Simulation summary

We ran GGA-PBEsol on Cu substituting for Al at the Σ3 (112)[1-10] symmetric tilt grain boundary in CsCl-type RuAl (one solute atom per 0.87 nm²) (remark: not checked against measurements; a lower, rearranged form isn't counted) and found that its Rice-Wang change in the work of separation per solute atom (negative if embrittling) (solute at its most stable site on either fracture surface) is -0.09 eV. When a freestanding 0.18 nm (100) film of Cu [Fm-3m] (1 monolayer, 300 K, transport along [001]) is calculated with r²SCAN (remark: not checked against measurements), the ballistic conductance per width (Fermi level shifted by -0.2 eV) is 3.08 G₀/nm, the ballistic conductance per width (Fermi level shifted by -0.1 eV) is 3.12 G₀/nm, the ballistic conductance per width (Fermi level shifted by +0.1 eV) is 3.21 G₀/nm and the ballistic conductance per width (Fermi level shifted by +0.2 eV) is 3.26 G₀/nm. We ran RPBE ΔSCF on r2SCAN+rVV10 geometries on a C atom (in C2F3O2; bonded to 3 F and C) of reacted CF3COOH (split into C2F3O2 (on Mo) and H (on Mo)) on Mo(110), with half a layer of O in threefold hollows (2×1) (coverage 0.89 per nm²) (remark: its lab check passed, but had no case like this; other products may be lower) and found that its core-level C 1s binding energy (from the Fermi level, calibrated to one measured line) is 291.66 eV. When Ni on Si's site in 4H-SiC [P63mc] (4H polytype, charge -2, spin 1, on the hexagonal site of Si, about C3v symmetry, nucleus: Si with 4 C at 1.82 to 1.91 Å, 3.1 Å from the atom with the most spin, mean of 3 alike) is calculated with DD-PBE0 on HSE06 geometries, the net spin on the atom (in its Voronoi cell) is 0.002 electrons. When the Σ11 (113)[1-10] symmetric tilt grain boundary in L12 Al3Sc is calculated with GGA-PBEsol (remark: not checked against measurements), the grain boundary energy is 0.504 J/m². When aluminum interstitial in amorphous TiO2 (total charge +3, sample mean over the set of cells) is calculated with PBEsol on r2SCAN geometries (remark: not checked against measurements; a learned potential made the glass), the barrier to migrate 10 Å from its lowest site is 2.17 eV. We ran ωB97M(2) with measured sublimation enthalpies on the reaction Pt(CH3)2(CO)2(g) → Pt(s) + 2 CO(g) + 2 CH3(g) (remark: the same calculation in ωB97M-V missed its lab check) and found that its reaction enthalpy at 298 K is 3.36 eV. We ran detailed balance with unit sticking on rev-vdW-DF2 on SiCl2(CH3)2 adsorbed on Ni(111) (remark: this method missed its lab check on binding energies) and found that its log10 of the desorption rate constant in s⁻¹ (200 °C) is 10.9, its log10 of the desorption rate constant in s⁻¹ (300 °C) is 11.7 and its log10 of the desorption rate constant in s⁻¹ (400 °C) is 12.3. We ran r2SCAN+rVV10 on the reaction HfCl4 → HfCl4 (which only trades Cl with the surface, and is left with no bond to it) on Si(100) (2×1) reconstructed surface with every dimer atom capped by one Cl (1.18 nm² supercell) (remark: this method missed its lab check on barriers) and found that its activation barrier (from the adsorbed state) is 0.84 eV and its transition-state energy (relative to the separated reactants) is 0.51 eV. When the gas-phase dissociation MoBr(CO)3 → Mo(CO)3 + Br is calculated with B2GP-PLYP-D3(BJ)//ωB97X-D3(BJ) (remark: not checked against measurements), the bond dissociation energy at 0 K is 2.99 eV. We ran optB88-vdW//rev-vdW-DF2 on the reaction H2* → 2 H* on Al-terminated θ-CuAl2(001) precovered with 8.2 CH3 per nm² (surface cell area 1.46 nm²) (remark: the same calculation in rev-vdW-DF2 missed its lab check on clean surfaces' barriers; the surface itself rearranges) and found that its activation barrier from the adsorbed reactant is 1.00 eV, its reverse activation barrier from the separately adsorbed products is 1.37 eV, its energy of the transition state relative to the gas-phase reactant is 0.92 eV and its energy of the transition state less that on the clean surface, both relative to the gas is 0.31 eV. We ran RPBE//rev-vdW-DF2 on the bond-breaking step HCO* → CH* + O* on oxygen-precovered iridium (111), 7.8 O nm⁻² (surface cell area 1.03 nm²) (remark: not checked against measurements) and found that its reaction energy (each species adsorbed separately) is 1.02 eV. When Sn_Ga + H near the interface of amorphous Al2O3 on amorphous InGaZnO4 (distance from interface 1 into the amorphous InGaZnO4: 2.5 Å) is calculated with HSE (remark: one site in one model; includes a wider rearrangement of the stack; not checked against measurements), the binding energy (positive if bound) relative to a free H atom (Fermi level at the VBM of amorphous InGaZnO4) is 5.55 eV, the binding energy (positive if bound) relative to a free H atom (Fermi level at mid-gap of amorphous InGaZnO4) is 4.24 eV and the binding energy (positive if bound) relative to a free H atom (Fermi level at the CBM of amorphous InGaZnO4) is 2.92 eV. We ran r²SCAN on Ni migration by the vacancy mechanism in TiTaN2 [I41/amd] (an ordered alloy, on N's site, paired with a vacancy of N) (remark: not checked against measurements; activation energies built on it missed their lab check) and found that its migration barrier (within the (001) plane) is 2.74 eV, its upper bound on the migration barrier (in all three dimensions) is 2.83 eV and its top of the highest hop in which the guest moves (above the lowest guest-vacancy pair) is 2.38 eV. We ran HSE06 (partly with r2SCAN force constants) + T-matrix and Boltzmann transport on a substitutional tungsten impurity at the zinc site in GaInO4Zn [R3m] (ordered structure, charge state +4, phonon-carrier scattering neglected, directionally averaged) (remark: the same calculation in r2SCAN missed its lab check on dopants that give free carriers; the defect's scattering is probably a little low; the real, disordered material conducts heat much less well) and found that its lattice thermal conductivity at 300 K (1e17 defects/cm³) is 25.4 W/(m K), its lattice thermal conductivity at 300 K (1e18 defects/cm³) is 25.1 W/(m K), its lattice thermal conductivity at 300 K (1e19 defects/cm³) is 22.8 W/(m K), its lattice thermal conductivity at 300 K (1e20 defects/cm³) is 15.4 W/(m K) and its lattice thermal conductivity at 300 K (1e21 defects/cm³) is 7.34 W/(m K). We ran HSE06 on r2SCAN geometries on an O atom (bonded to 1 Ga and 2 Zn at 1.79 to 1.89 Å) in amorphous Ga-Zn oxide (Ga:Zn = 2:1) (defect-free, quenched sample 1) (remark: such values missed their lab check; a learned potential made the glass) and found that its quadrupole coupling C_Q of ¹⁷O is 5.20 MHz. We ran r2SCAN+rVV10 on rescaled PBEsol geometries on the (153) CoSi2 surface (unreconstructed fluorite lattice, miscut from (111), terraces capped by a whole Si-Co-Si triple layer, third most favourable edge in PBEsol with chemical potentials halfway between their limits, 4-coordinate Co as the most undercoordinated atom, 1 Si atom missing per repeat compared with the bulk and terraces) (remark: not checked against measurements) and found that its work function is 4.5 eV. When aqueous-phase rupture of the Sn–N linkage in Sn(OH)3-NHSn(OH)3, a molecular model of surface-oxidised tin nitride, by H2O2 whose O–O bond stays unbroken (3 extra explicit H2O, [etchant] = 1 M, incoming ligand coordinates to the metal first) is calculated with ωB97M-V/SMD//B3LYP-D4 (remark: this method missed its lab check; the change with temperature is unreliable; a lower path may exist; the metal has fewer neighbors than in many solids, so may react far more easily than its film; the metal may hold too few waters; ωB97M-V's barriers on metals are below measured ones; forms with a further bridge, which can be much lower, were left out), the Gibbs energy barrier at 80 °C (largest rise from the reactants or any minimum reached first) is 102.1 kJ/mol and the log10 of the Eyring rate per bond in s⁻¹ (80 °C, 1 mol/L of etchant) is -2.2. When RhCl(CO)2 adsorbed on Rh(111) already carrying 6.0 Cl adatoms per square nanometre (surface cell area 1.01 nm²) is calculated with RPBE//rev-vdW-DF2 (remark: the same calculation in rev-vdW-DF2 missed its lab check on clean surfaces; an adsorbed state may be short-lived), the adsorption energy (negative if bound) is -0.49 eV and the change in adsorption energy from the clean surface (positive if weaker) is 1.43 eV. When wurtzite ZnO with 25% Be on the cation sublattice ((0001) layer biaxially strained by +1%, one Zn36Be12O48 quasirandom cell, no configurational averaging) is calculated with r²SCAN (remark: not checked against measurements), the electromechanical coupling kt² is 7.0 %. When Al(CH3)(ads) on (Al,Ni)-terminated NiAl(110) with Cl preadsorbed at 7.5 nm⁻² (surface cell area 0.94 nm²) is calculated with optB88-vdW//rev-vdW-DF2 (remark: the same calculation in rev-vdW-DF2 missed its lab check on clean surfaces), the formation energy (against Al(s), CH4(g) and H2(g)) is -1.13 eV and the change in adsorption energy from the clean surface (positive if weaker) is -0.74 eV. When hydroxylated monoclinic HfO2(-111), with 2.3 terminal OH and 2.3 bridging OH per nm², after replacing 4.6 OH per nm² by F (1.31 nm² cell) is calculated with RPBE//r2SCAN+rVV10, the shift of the vacuum level from the unmodified surface (against the potential deep in the slab) is 0.34 eV. We ran CCSD(T)//ωB97X-D3(BJ) on the gas-phase ion-pair formation e⁻ + BCl(OMe) → BCl⁻ + OCH3⁺ (rearranged) + e⁻ (remark: not checked against measurements) and found that its thermochemical threshold energy at 0 K is 11.29 eV. When isopropanol adsorbed on methyl-terminated amorphous SiO2 with residual OH (2.8 Si-CH3 and 1.4 OH per nm²), a model of SiOCH (supercell area 1.45 nm², p_gas = 10 Pa) is calculated with transition-state theory on r2SCAN+rVV10 (remark: not checked against measurements; one patch of a glass that a learned potential made; the slab may have a lower form), the log10 of the equilibrium fractional coverage by the intact molecule, ignoring reactions (250 °C) is -5.5. When the reaction O-H* + Ru(acac)2(CO)2 → O-Ru(acac)(CO)2* + Hacac (Ru(acac)2(CO)2 = bis(acetylacetonato)dicarbonylruthenium) on beta-Si3N4 (0001) with 6.0 OH and 6.0 NH groups per nm² (supercell area 1.50 nm², p_gas = 10 Pa) is calculated with transition-state theory on rev-vdW-DF2//r2SCAN+rVV10 (remark: this method missed its lab check on sticking probabilities; the saddle may be that of another motion; the slab has a lower form), the log10 of the net rate per site in s⁻¹, ignoring competing reactions (150 °C) is -8.3, the log10 of the net rate per site in s⁻¹, ignoring competing reactions (250 °C) is -7.2, the log10 of the net rate per site in s⁻¹, ignoring competing reactions (350 °C) is -6.5 and the log10 of the net rate per site in s⁻¹, ignoring competing reactions (450 °C) is -5.9. When the reaction Ru(tmm)(CO)3(g) + 1/4 chd(g) → Ru(s) + 2/3 C6H6(g) + CH3CCH(g) + 3/2 CO2(g) (chd: 1,3-cyclohexadiene, tmm: trimethylenemethane) is calculated with ωB97M(2) with measured sublimation enthalpies (remark: the same calculation in ωB97M-V missed its lab check), the reaction enthalpy at 298 K is 0.55 eV. When wurtzite GaN with Lu on 8.33% of the cation sites (stress-free, one quasi-random Ga44Lu4N48 cell) is calculated with GGA-PBEsol (remark: the same calculation in r2SCAN+rVV10 missed its lab check), the optical permittivity perpendicular to c is 6.00 and the optical permittivity along c is 6.19. We ran PBE0-D3(BJ)//ωB97X-D3(BJ) on the gas-phase dissociation AlCl2(NMe3) → AlCl(NMe3) + Cl (remark: not checked against measurements) and found that its bond dissociation energy at 0 K is 3.86 eV. We ran ωB97M-V//ωB97X-D3(BJ) on the gas-phase dissociation CF2Cl2⁻ (much stretched) → CF2Cl⁻ + Cl (remark: not checked against measurements) and found that its dissociation energy at 0 K is 2.05 eV. When an In atom (bonded to 5 O; 2.53 Å from the defect) at an O vacancy holding one H (charge -1; as H on metal; the missing O was bonded to 3 In and 1 Zn; nearest metals Zn at 1.8 Å, In at 1.8 Å, In at 2.2 Å, Zn at 2.9 Å and In at 3.2 Å) in a-InZnO (In:Zn = 2:1) is calculated with r²SCAN (remark: not checked against measurements; a learned potential made the glass; it may ionize in a larger cell; metals trap two of the electrons, and in HSE06 such forms are almost never as stable as charge +1; without the cell's charged background, about 0.2 eV higher per unit of positive charge; with the core hole its sign may differ), the initial-state In 1s binding-energy shift (relative to its element's mean in the defect-free film) is -0.38 eV and the initial-state In 1s binding-energy shift (relative to the same atom without the defect) is -0.28 eV. When the InFCl + Cl channel of gas-phase InFCl2 dissociation is calculated with CCSD(T)//ωB97X-D3(BJ) (remark: not checked against measurements), the bond dissociation energy at 0 K is 3.65 eV. When the reaction [VF(H2O)5]²⁺ ⇌ [VF(OH)(H2O)4]⁺ + H⁺ in aqueous solution is calculated with r2SCAN-D4/SMD//B3LYP-D4 with no outer waters and a literature proton hydration energy (remark: the same calculation in ωB97M-V/SMD missed its lab check; the method's mean absolute error on like measurements is 4.0 log units), the pKa at 25 °C is -2.4.